DFT results

Si, gold at a substitutional site paired with a lithium interstitial defect, charge 0, spin 1, about C3v symmetry, nucleus: Si with 4 Si at 2.35 to 2.36 Å, 3.84 Å from the atom with the most spin, mean of 6 alike
functional: DD-PBE0 on HSE06 geometries
remark: the ground state is unsure; the isotropic part lacks core polarization
isotropic ²⁹Si hyperfine coupling a: -4.87 MHz
axial ²⁹Si hyperfine coupling b (A∥ = a + 2b): -1.73 MHz

4H-SiC (P63mc), S on C's site next to interstitial F, 4H polytype, charge 0, spin 1/2, on the hexagonal site of C, about Cs symmetry, nucleus: Si with 4 C at 1.88 to 1.89 Å, 2.73 Å from the atom with the most spin
functional: DD-PBE0 on HSE06 geometries
remark: probably depends on the cell's size; a mean over unlike nuclei or directions; the isotropic part lacks core polarization
isotropic ²⁹Si hyperfine coupling a: 4.42 MHz
axial ²⁹Si hyperfine coupling b (A∥ = a + 2b): -2.09 MHz

β-Si₃N₄ (P6₃/m), iridium interstitial defect, charge 0, spin 1/2, about C1 symmetry, nucleus: Si with 4 N at 1.72 to 1.74 Å, 3.54 Å from the atom with the most spin
functional: DD-PBE0 on HSE06 geometries
remark: the isotropic part lacks core polarization
isotropic ²⁹Si hyperfine coupling a: 2.27 MHz
axial ²⁹Si hyperfine coupling b (A∥ = a + 2b): -1.02 MHz

hafnon (HfSiO₄), boron substituting for silicon paired with fluorine substituting for oxygen, charge -1, spin 1/2, about Cs symmetry, nucleus: Si with 4 O at 1.65 to 1.70 Å, 2.55 Å from the atom with the most spin
functional: PBEsol on HSE06 geometries
remark: this charge is never the stable one; the isotropic part lacks core polarization
isotropic ²⁹Si hyperfine coupling a: -129 MHz
axial ²⁹Si hyperfine coupling b (A∥ = a + 2b): -14.5 MHz

sinoite (Si₂N₂O), vanadium substituting for silicon, charge -1, spin 1, about C1 symmetry, nucleus: Si with 1 O at 1.64 Å and 3 N at 1.67 to 1.74 Å, 3.2 Å from the atom with the most spin
functional: r2SCAN on HSE06 geometries
remark: the isotropic part lacks core polarization
isotropic ²⁹Si hyperfine coupling a: -13.5 MHz
axial ²⁹Si hyperfine coupling b (A∥ = a + 2b): -0.81 MHz

alpha-quartz SiO2 (P3221), Sn on Si's site next to Sn on Si's site, charge -1, spin 1/2, about C1 symmetry, nucleus: Si with 4 O at 1.59 to 1.62 Å, 4.89 Å from the atom with the most spin
functional: DD-PBE0 on HSE06 geometries
remark: a lower, rearranged state exists; the isotropic part lacks core polarization
isotropic ²⁹Si hyperfine coupling a: -20.5 MHz
axial ²⁹Si hyperfine coupling b (A∥ = a + 2b): -1.38 MHz